With LDA, we obtain for neutral hydrogen in an interstitial position in ordered Mg₀.₅Zn₀.₅GaAlO₄ in Imm2, no. 44 (28-atom supercell, elemental reference states) (remark: doubtful: it includes the strain energy of another functional's geometry) an energy of formation of 2.61 eV.

With r2SCAN, we obtain for a neutral scandium vacancy in ScPt₄Al₃ in R3̄m, no. 166 (32-atom supercell, elemental reference states) an energy of formation of 4.10 eV.

With HSE06, we obtain for a neutral gallium vacancy in Ru₃GaAl₂ in Cmmm, no. 65 (24-atom supercell, elemental reference states) (remark: doubtful: it includes the strain energy of another functional's geometry) an energy of formation of 4.69 eV.

With r2SCAN, we obtain for a neutral germanium vacancy in Ba₂GeTe₅ in Cm, no. 8 (32-atom supercell, elemental reference states) (remark: doubtful: it includes the strain energy of another functional's geometry) an energy of formation of 0.36 eV.

With r2SCAN+rVV10, we obtain for a neutral oxygen vacancy (4-fold site) in MnPt₃O₆ in Cmmm, no. 65 (30-atom supercell, elemental reference states) (remark: not the ground state) an energy of formation of 3.00 eV.

With r2SCAN+SOC, we obtain for neutral platinum on the yttrium site (site 2 of 2) in Y₃TaPt₁₂ in P4/mmm, no. 123 (32-atom supercell, elemental reference states) (remark: doubtful: it includes the strain energy of another functional's geometry) an energy of formation of 4.65 eV.

With HSE06, we obtain for neutral gallium on the iodine site (next to 2 Ga, 3 K and 1 Na) in K₂NaGaI₄ in P2/m, no. 10 (32-atom supercell, elemental reference states) an energy of formation of 4.34 eV.

With r2SCAN+rVV10+SOC, we obtain for a neutral In vacancy in ScCu9In2 in C2/m (36-atom cell, from the pure elements) (remark: doubtful: it includes the strain energy of another functional's geometry) an energy of formation of 1.58 eV.

Calculations on a neutral La vacancy in LaNb2Al4 in I4/mmm (28-atom cell, from the pure elements) with LDA (remark: doubtful: it includes the strain energy of another functional's geometry) yield an energy of formation of 3.10 eV.

Calculations on neutral tellurium on the antimony site in Na₂AcSbTe₄ in P2/m, no. 10 (32-atom supercell, elemental reference states) with PET-OMat-S (machine-learned potential) yield an energy of formation of 1.04 eV.

Calculations on a neutral Al-on-Mo antisite in MoAl12 in Im-3 (52-atom cell, Mo-rich) with PBEsol yield an energy of formation of 2.21 eV.

Calculations on neutral carbon in an interstitial position in ordered Fe₃Ge₀.₅Si₀.₅ in P4/mmm, no. 123 (32-atom supercell, elemental reference states) with SCAN+rVV10 (remark: doubtful: it includes the strain energy of another functional's geometry) yield an energy of formation of 2.09 eV.

With SG4, we obtain for neutral fluorine in an interstitial position in In₅AlAs₄Sb₂ in P3m1, no. 156 (36-atom supercell, elemental reference states) (remark: doubtful: it includes the strain energy of another functional's geometry) an energy of formation of -2.41 eV.

With r2SCAN, we obtain for a neutral Hg interstitial in β-Hg in I4/mmm (32-atom cell, from the pure elements) (remark: doubtful) an energy of formation of 0.32 eV.

With MACE-MPA-0 (machine-learned potential), we obtain for a neutral platinum vacancy in Y₂PtSi₃ in Fmmm, no. 69 (24-atom supercell, elemental reference states) an energy of formation of 2.83 eV.

Calculations on a neutral lanthanum vacancy (8-fold site) in La₅Sb₃Br in P6₃/mcm, no. 193 (36-atom supercell, elemental reference states) with SevenNet-0 (machine-learned potential) yield an energy of formation of 0.67 eV.